Calculated properties

wolframite-type magnesium molybdate, (110) surface plane, 7.2 Å film by TASK => IP 7.95 eV
Al3BNP3 in Cm, (010) surface, 5.2 Å film by DFT-PBEsol => IP 5.20 eV
Mg2SeI2 in R-3m, sheet, 3 layers by DFT (LDA) => IP 6.31 eV
MnZnF4 in P21/c, (010) surface, 7.2 Å film by SOGGA (remark: not the ground state) => IP 5.80 eV
ZrTeSe₄ in C2/m, 2D sheet, 2 layers by r2SCAN+rVV10 => IP 5.72 eV
TlInF₃ in C2/m, (110) surface plane, 4.2 Å film by DFT-PBEsol => IP 6.44 eV
LiSnS2 in R-3m, (10-10) surface, 4.3 Å film by DFT-r2SCAN (remark: doubtful: a label or description may not fit the structure that was computed) => IP 5.82 eV
BiSb₃Te₆, (010) slab, about 8 Å thick (on the ordered crystal's own axes), with S for the outermost Te by DFT-HSE06 => IP 5.25 eV
Zn₆S₅Te in C2, (100) surface plane, 17.4 Å film by DFT (LDA) => IP 5.85 eV
LaAt₃, 2D sheet by SOGGA => IP 5.44 eV
strontium fluorotitanate, (110) slab, about 9 Å thick (on the ordered crystal's own axes), with Cl for the outermost F by DFT-r2SCAN => IP 5.90 eV
Sr₂ZnPBi in P2₁/m, (010) surface plane, 6.7 Å film by N12 => IP 3.48 eV